GGA-PBEsol gives the (001) surface of Ru2Co3 in Immm, orthorhombic (12.6 Å film) a density of states within about 0.2 eV of the Fermi level of 1.498 states/eV per atom, a spin polarisation near the Fermi level of -16.26 % and a largest spin moment on one atom of 1.462 μB.
LDA gives the (10-11) surface of Ba2Ca7 in P-31m (10.1 Å film) a density of states within about 0.2 eV of the Fermi level of 1.591 states/eV per atom.
r²SCAN+SOC predicts that Zr2ZnN in R-3m, rhombohedral has a density of states within about 0.2 eV of the Fermi level of 0.469 states/eV per atom and a mean Fermi velocity of 3.930 10⁵ m/s.
MS-B86bl gives TiAu4 in I4/m, tetragonal a density of states within about 0.2 eV of the Fermi level of 0.608 states/eV per atom.
r²SCAN predicts that the (11-20) surface of Ti4AuZnC2 in P-6m2 (6.1 Å film) has a density of states within about 0.2 eV of the Fermi level of 0.644 states/eV per atom.
r²SCAN+SOC predicts that the (11-20) surface of Au2SbTe in R-3m, rhombohedral (4.0 Å film) (remark: doubtful) has a density of states within about 0.2 eV of the Fermi level of 0.370 states/eV per atom.
HISS gives the (110) surface of Ba2Cd in I4/mmm (8.9 Å film) a density of states within about 0.2 eV of the Fermi level of 0.982 states/eV per atom.
r²SCAN predicts that the (100) surface of ScGe2 in Cmcm, orthorhombic (5.8 Å film) has a density of states within about 0.2 eV of the Fermi level of 0.767 states/eV per atom.
GGA-PBEsol gives a slab model of the (10-10) surface of La3RhNi2Sn3 (about 13 Å thick (on the ordered crystal's own axes), with Y for the outermost La) a density of states within about 0.2 eV of the Fermi level of 0.591 states/eV per atom.
TM predicts that PdAuAl4 in P4/mmm, tetragonal has a density of states within about 0.2 eV of the Fermi level of 0.349 states/eV per atom.
HSE06 gives the (101) surface of Hf2Rh2In in P4/mbm, tetragonal (10.3 Å film) (remark: doubtful) a density of states within about 0.2 eV of the Fermi level of 0.481 states/eV per atom.
optB86b-vdW gives Hf3Se2 in I4/mmm, tetragonal a density of states within about 0.2 eV of the Fermi level of 0.324 states/eV per atom.